Calculated properties

With PBEsol, we obtain for alpha-TeO2 a C44 of 31.35 GPa. In experiments on it, the C44 is 26.5 GPa (tetragonal 422, single crystal).
Calculations on β-Ge3N4 (P63/m) (+1.2% biaxial strain in the (0001) plane) with PBEsol yield a perpendicular strain ε⊥ along the (0001) normal of -0.554 %.
Calculations on Ag5LiF6 (P-3m1) (-1% isotropic strain within the (0001) plane) with PBE+D4 yield a near-Fermi-level density of states (DOS, window half-width ≈ 0.4 eV) of 0.074 states/eV per atom.
Calculations on SbB3N4 (Imm2) with LDA yield a near-Fermi-level density of states (DOS, window half-width ≈ 0.2 eV) of 0.213 states/eV per atom.
With r2SCAN, we obtain for Sc2Ru3Ni3C2 (P-4m2) (+2% isotropic strain within the (001) plane) a volume per atom of 12.7 A^3/atom.
With rVV10, we obtain for Sn3SSe5 (P3m1) (remark: doubtful: it includes the strain energy of another functional's geometry) a formation energy per atom of -0.32 eV atom⁻¹.
With SevenNet-0 (machine-learned potential), we obtain for CsGeI2Br (Pmmm) (ε_biax = +1.6% in the (001) plane, all other strains zero) an elastic strain energy of 2.442 meV/atom and a mean in-plane normal stress in the tension-positive convention of 0.581 GPa.
Calculations on Ge3Br2I4 (P-3m1) with LDA yield a volume per atom of 31.3 A^3/atom.